First-principles data

The reaction Si-H + HF → Si-F + H2 of one molecule with one Si-H bond in silicon-rich hydrogenated amorphous silicon nitride (SiN:H) with 13% H (modelled as Si52N56H16) (at one 1.48 Å bond picked as typical, with the attacked Si bonded to 1 H, 2 N and 1 Si, and the leaving H to 1 Si) was studied in r2SCAN+rVV10 (remark: this method missed its lab check on reaction energies; the glass is a bond-switching model), where its reaction energy (from the free gas and the empty glass, with the by-product removed to the gas, negative if favourable) equals -1.35 eV.
Within HSE06, Au on Si's site next to interstitial H in diamond cubic Si (Fd-3m) (charge -1, spin 1/2, about C1 symmetry, nucleus: Si with 3 Si at 2.31 to 2.36 Å, 1 Au at 2.43 Å and 1 H at 2.55 Å, 3.91 Å from the atom with the most spin) (remark: the isotropic part lacks core polarization) is found to have a principal ²⁹Si hyperfine value (smallest in size) of -54.8 MHz, a principal ²⁹Si hyperfine value (middle in size) of -56.1 MHz and a principal ²⁹Si hyperfine value (largest in size) of -116 MHz.